DFT results

DFT-r2SCAN run on 211 MAX phase AlZr2C, Ag interstitial (Ag_{i}) finished: binding energy of one added Ag atom = 0.54 eV, volume that one added Ag atom takes up = 9.1 Å³, change of the cell's net moment with one Ag atom added = 0.00 μB
DFT-r2SCAN run on AuHf4C2N in R-3m, rhombohedral, Ag interstitial (Ag_{i}) finished: binding energy of one added Ag atom = -1.64 eV, volume that one added Ag atom takes up = 15.2 Å³, change of the cell's net moment with one Ag atom added = 0.00 μB
r²SCAN+rVV10 run on VTe4 in P4/mcc, tetragonal, Ag interstitial (Ag_{i}) finished: binding energy of one added Ag atom = -0.33 eV, volume that one added Ag atom takes up = -1.4 Å³, change of the cell's net moment with one Ag atom added = 5 μB
DFT-r2SCAN run on CaSiF6 in Fm-3m, cubic, Ag interstitial (Ag_{i}) finished: binding energy of one added Ag atom = -3.31 eV, volume that one added Ag atom takes up = 9.0 Å³, change of the cell's net moment with one Ag atom added = 1 μB
DFT-r2SCAN run on La2MgRuO6 in R-3, interstitial Ag finished: binding energy of one added Ag atom = -5.42 eV, volume that one added Ag atom takes up = 25.2 Å³, change of the cell's net moment with one Ag atom added = -1 μB
r²SCAN+rVV10 run on ordered ZnTe0.5Se0.5 in P-4m2, tetragonal, Ag interstitial (Ag_{i}) (remark: may include the filling of a band) finished: binding energy of one added Ag atom = -2.43 eV